Crystal, Symmetry, Method, Result, experiment
LiNiZnGa, "F-43m, no. 216", r²SCAN, density 6.78 g/cm³; E_hull (compound itself excluded from the hull) -3 meV/atom; cohesive energy 2.97 eV/atom; total DOS at the Fermi energy 0.32 per eV per atom, -
Ba2AuP, "P2_1/m, no. 11", r²SCAN, density 5.45 g/cm³; cohesive energy 3.77 eV/atom, -
thallium monotelluride, "I4/mcm, no. 140", r²SCAN, density 8.02 g/cm³; E_hull (compound itself excluded from the hull) 12 meV/atom; cohesive energy 2.45 eV/atom, "TlTe (tetragonal, I4/mcm): density = 8.42 g/cm³"
IrSBr5, P-1, r²SCAN+rVV10, density 5.12 g/cm³; cohesive energy 2.84 eV/atom, -
Y2BiAs, "R-3m, no. 166", r²SCAN, density 6.86 g/cm³; E_hull (compound itself excluded from the hull) 31 meV/atom; cohesive energy 4.79 eV/atom; total DOS at the Fermi energy 0.13 per eV per atom, -
KFeOSe, Ima2, r²SCAN, density 3.58 g/cm³; E_hull (compound itself excluded from the hull) -2 meV/atom; cohesive energy 4.09 eV/atom, -
cubic thorium dioxide, -, r²SCAN, density 9.98 g/cm³; E_hull (compound itself excluded from the hull) -367 meV/atom; cohesive energy 8.07 eV/atom, "density = 10.01 g/cm³ (bulk density of ceramic product), cohesive energy = 8.022 eV per atom (heats of formation)"
CsPdF3, I4/mcm, r²SCAN+rVV10, density 5.78 g/cm³; E_hull (compound itself excluded from the hull) 68 meV/atom; cohesive energy 3.70 eV/atom, -
PdScO2, "P6_3/mmc, no. 194", r²SCAN, density 5.83 g/cm³; E_hull (compound itself excluded from the hull) 123 meV/atom; cohesive energy 5.89 eV/atom; total DOS at the Fermi energy 0.14 per eV per atom, -
Ba4Co2Sc2O11, "Cm, no. 8", r²SCAN+U, density 5.38 g/cm³, -
(SO2)(SCl3)(SO3Cl), P1, rev-vdW-DF2, density 2.11 g/cm³; E_hull (compound itself excluded from the hull) 55 meV/atom, -
CuBeInS3, "P6_1, no. 169", r²SCAN, density 4.22 g/cm³; E_hull (compound itself excluded from the hull) 38 meV/atom; cohesive energy 3.96 eV/atom, -